Task: estimate the ωB97M-V//ωB97X-D3(BJ) result for the gas-phase dissociation Zr(MeCp)2Me(OMe) → Zr(MeCp)2Me + OCH3 (remark: not checked against measurements).
Answer: bond dissociation energy at 0 K 4.33 eV